Calculated properties

Compound; System; Method; Remark; Result
the reaction MoH2Cp2* → MoH2(cyclo[CCHCHCHCH])(Cp)* + H* on Mo(111); -; RPBE//rev-vdW-DF2; "this method puts whole depositions too far uphill; an adsorbate's ring lies on the surface, and has nearly left its metal"; ΔrE for separately adsorbed species -0.44 eV
SiH₂I₂* → SiHI₂* + H* on Ru/Si-terminated RuSi(110) (CsCl-type) with 7.2 Cl per nm² already adsorbed; 0.97 nm² cell; optB88-vdW//rev-vdW-DF2; "not checked against measurements; the layer rearranges into a higher form than its reference, and a lower one may exist; an adsorbed state may be short-lived"; ΔrE for separately adsorbed species 0.16 eV
Si₃H₈* → SiH₃SiHSiH₃* + H* on Cl-precovered, Si-terminated Mo₃Si(110) (8.9 Cl/nm²); 1.35 nm² cell; RPBE//rev-vdW-DF2; "not checked against measurements; the layer rearranges into a higher form than its reference, and a lower one may exist"; ΔrE for separately adsorbed species 1.90 eV
H-terminated Si(110); reaction H* + H* → H2(g) (recombinative desorption) at two top atoms that face each other across a trough (Si-H and Si-H), 1.25 nm² cell; r2SCAN+rVV10; not checked against measurements; "overall reaction energy, products separated 2.28 eV; E_rxn, adsorbed final state, no desorption 2.26 eV; desorption energy of the gaseous product 0.02 eV"
reaction Cu(CF2C(O)CHC(CF3)O)(cod)* → Cu(cod)* + CF2C(O)CHC(CF3)O* on Al/Cu-terminated η2-CuAl(001) (axes b < c < a); cod: 1,5-cyclooctadiene; r2SCAN+rVV10//rev-vdW-DF2; this method puts whole depositions too far uphill; ΔrE for separately adsorbed species -0.86 eV
the reaction CH2CHC* → CHCHC* + H* on Rh(100); -; RPBE//rev-vdW-DF2; not checked against measurements; ΔrE for separately adsorbed species 0.28 eV
the reaction Al(CH3CH(CH2)CH3)3Cl* + ZrCl3* → Al(CH3CH(CH2)CH3)2Cl* + Zr(CH3CH(CH2)CH3)Cl3* on Al-terminated D023-ZrAl3(110); -; r2SCAN+rVV10//rev-vdW-DF2; this method puts whole depositions too far uphill; ΔrE for separately adsorbed species -1.12 eV
dissociation of adsorbed Ir(CH₂CHCH) into adsorbed Ir and adsorbed CH₂CHCH on Al/Ir-terminated IrAl(110) precovered with 5.9 Al(CH₃)/nm²; 1.02 nm² cell; r2SCAN+rVV10//rev-vdW-DF2; "this method puts whole depositions too far uphill; the layer rearranges into a higher form than its reference, and a lower one may exist; an adsorbed state may be short-lived"; ΔrE for separately adsorbed species 1.23 eV
splitting of surface-bound SiCl₂F₂ into surface-bound SiClF₂ and one chlorine adatom on the nickel/silicon-terminated (010) face of NiSi (b the shortest axis, c the longest); -; rev-vdW-DF2; not checked against measurements; ΔrE for separately adsorbed species -1.07 eV
dissociation of adsorbed ZnCl₂ into adsorbed ZnCl and Cl on Zn-precovered Ru(0001) (15.7 Zn atoms per nm²); 1.02 nm² cell; RPBE//rev-vdW-DF2; this method puts whole depositions too far uphill; ΔrE for separately adsorbed species -0.07 eV
the reaction Ta((CH3)3CN)(HN(CH3)2)(N(CH3)2)2N* → Ta((CH3)3CN)(N(CH3)2)2N* + HN(CH3)2* on N-terminated ε-TaN(10-11); -; optB88-vdW//rev-vdW-DF2; this method puts whole depositions too far uphill; ΔrE for separately adsorbed species -1.56 eV
reaction ScCp2Cl* + Si* → ScCp2* + SiCl* on Sc/Si-terminated ScSi(010) (axes c < a < b); -; RPBE//rev-vdW-DF2; "this method puts whole depositions too far uphill; a bond is so stretched that an adsorbate may be little more than its pieces"; ΔrE for separately adsorbed species 1.14 eV